Ca<sub>6</sub>FIn<sub>2</sub>N (Fm-3m) | DFT-r2SCAN | volume 24.1 Å³ per atom